{"formula": "cesium silver gold chloride (Cs2AgAuCl6)", "sg": "I4/mmm, #139", "xc": "OFR2", "computed band gap [eV]": 1.0}
{"formula": "Cd4SiGe3P4As4", "sg": "P1, #1", "xc": "HSE06", "computed band gap [eV]": 1.3}
{"formula": "(10-10)-oriented NiAs-type NiPo surface", "case": "3.6 Å slab", "xc": "HSE06", "computed band gap [eV]": 0.0}
{"formula": "SnSr4SiO8", "sg": "F222, #22", "xc": "r2SCAN+rVV10", "computed band gap [eV]": 3.2}
{"formula": "PbLi2GeS3Se", "sg": "Cm, #8", "xc": "HSE03", "computed band gap [eV]": 2.6}
{"formula": "zirconium tantalum carbide (ZrTaC2)", "sg": "P4/nmm, #129", "xc": "HISS", "computed band gap [eV]": 0.0}
{"formula": "scandium hafnium nitride (ScHfN)", "sg": "P3m1, #156", "case": "(11-20) slab, 6.4 Å slab", "xc": "HSE06", "computed band gap [eV]": 0.0}
{"formula": "tungsten vanadium oxide (WVO4)", "sg": "Pbcn, #60", "case": "(010) slab, 5.5 Å slab", "xc": "PBEsol", "remark": "not the ground state", "computed band gap [eV]": 0.0}
{"formula": "LaNb2O6", "sg": "C2/m", "xc": "r2SCAN", "computed band gap [eV]": 0.0}
{"formula": "titanium tungsten boride (TiWB2)", "sg": "Pmc2_1, #26", "xc": "rev-vdW-DF2", "computed band gap [eV]": 0.0}
{"formula": "Te2As2Se", "sg": "R-3m", "xc": "HSE03", "computed band gap [eV]": 0.7, "experiment": "Te2As2Se (amorphous): optical gap = 1.2 eV (absorption gap extrapolated to 0 K)"}
{"formula": "potassium sodium niobium selenide (K2NaNbSe4)", "case": "film, in (100) orientation,, ca. 12 Å thick, in the ordered crystal's own setting, outermost Se sites occupied by Te", "xc": "r2SCAN", "computed band gap [eV]": 1.6}